First-principles data

Formula & Case & Method & Remark & Reaction energy for separately adsorbed reactants and products [eV] \\
\hline
reaction Ru(EtCp)(dmpd)* → Ru(cyclo[C(CH2CH2)CHCHCHCH])(dmpd)* + H* on Ru(10-11) & dmpd: 2,4-dimethylpentadienyl & optB88-vdW//rev-vdW-DF2 & this method puts whole depositions too far uphill & -3.29 \\
surface reaction MoBr* + H* = Mo* + HBr* on the (110) facet of Mo & - & rev-vdW-DF2 & this method puts whole depositions too far uphill & 2.25 \\